DFT results

Calculations on the band of the wag of CH2 bonded to two C (one mode per cell) at the reacting site after the step N-H* + Si(nPr)(OMe)3 → N-Si(nPr)(OMe)2* + MeOH on β-Si3N4(0001) surface terminated with 6.0 NH2 and 6.0 NH per nm² (cell area 1.5 nm²) with rev-vdW-DF2 (remark: not checked against measurements; the product may have lower forms) yield an integrated IR absorption intensity per cell, polarised along the surface normal of 2.1 km/mol.
Calculations on the band of the Al-O stretch of OH bonded to two Al and Hf (mixed with the motion of the slab's own bonds; antisymmetric Al-O stretch of OH bonded to two Al; the lower in wavenumber of 2 such; one mode per cell) at the reacting site before the step O-H* + (O)2HfCl2* → (O)3HfCl* + HCl (earlier: HfCl4 binds at O-H and loses Cl as HCl, then the grafted group loses Cl as HCl to another O-H) on hydroxylated α-Al2O3(0001), with 15.3 bridging OH per nm² (1.4 nm² cell) with PBEsol (remark: not checked against measurements; less sure, as it couples to atoms that were held) yield an integrated IR absorption intensity per cell, polarised along the surface normal of 0.0 km/mol.
Calculations on the band of the antisymmetric Si-O stretch of O bonded to two Si (one mode per cell) at the reacting site before the step O-SiMe3* + Sn(NMe2)4 → O-Sn(NMe2)3* + SiMe3(NMe2) (earlier: SiMe3(NMe2) binds at O-H and loses NMe2 as HNMe2) on hydroxylated (101) face of α-cristobalite SiO2 with 4.9 OH nm⁻² present as single silanols (cell area 1.6 nm²) with PBEsol (remark: not checked against measurements) yield an integrated IR absorption intensity per cell, polarised along the surface normal of 350 km/mol.
With PBEsol, we obtain for the band of the antisymmetric C-H stretch of CH3 bonded to two Rh (one mode per cell) at the reacting site after the step AlMe3 → AlMe2* + Me* on Rh(111) (clean) (cell area 1.0 nm²) (remark: not checked against measurements; the product may have lower forms) an integrated IR absorption intensity per cell, polarised along the surface normal of 0.1 km/mol.
With PBEsol, we obtain for the band of the C-C stretch of CH3 bonded to C (the lower in wavenumber of 2 such; 2 modes per cell) at the reacting site after the step Si-H* + Ir(acac)3 → Si-Ir(acac)2* + Hacac on H–Si(100)(2×1) with one Si–H bond per dimer atom (cell area 1.2 nm²) (remark: not checked against measurements; the product may have lower forms) an integrated IR absorption intensity per cell, polarised along the surface normal of 0.8 km/mol.
Calculations on the band of the symmetric Si-C stretch of CH3 bonded to Mo and Si (one mode per cell) at the reacting site after the step SiHMe3 → SiMe3* + H* on Mo(110) (clean) (cell area 1.1 nm²) with r²SCAN+rVV10 (remark: not checked against measurements; the product may have lower forms) yield an integrated IR absorption intensity per cell, polarised along the surface normal of 2.8 km/mol.
With rev-vdW-DF2, we obtain for the band of the O-H stretch of weakly hydrogen-bonded OH bonded to Ga (one mode per cell) at the reacting site before the step O-H* + HfCl4 → O-HfCl3* + HCl on amorphous InGaZnO4 with 6.9 OH per nm² (1.2 nm² cell) (remark: not checked against measurements; one small patch, and a learned potential made the glass) an integrated IR absorption intensity per cell, polarised along the surface normal of 5.8 km/mol.
Calculations on the band of the antisymmetric deformation of CH3 bonded to Ga (4 modes per cell) at the reacting site after the step GaMe3 → GaMe2* + Me* on Ru(0001) (clean) (cell area 1.0 nm²) with r²SCAN+rVV10 (remark: not checked against measurements; the product may have lower forms) yield an integrated IR absorption intensity per cell, polarised along the surface normal of 0.1 km/mol.
With r²SCAN+rVV10, we obtain for the band of the bend of GeH bonded to three Ge (10 modes per cell) at the reacting site before the step Ge-H* + SiMe3(NMe2) → Ge-SiMe3* + HNMe2 on hydrogen-terminated germanium (111) with one hydrogen atom on every surface atom (cell area 1.2 nm²) (remark: not checked against measurements) an integrated IR absorption intensity per cell, polarised along the surface normal of 0.0 km/mol.
With PBEsol, we obtain for the band of the O-H stretch of hydrogen-bonded OH bonded to two Hf (one mode per cell) at the reacting site after the step O-H* + O-MoO2Cl* → (O)2MoO2* + HCl (earlier: MoO2Cl2 binds at O-H and loses Cl as HCl) on (001) facet of monoclinic HfO2 hydroxylated to 7.6 bridging OH sites per nm² (cell area 1.1 nm²) (remark: not checked against measurements; the product may have lower forms) an integrated IR absorption intensity per cell, polarised along the surface normal of 4.3 km/mol.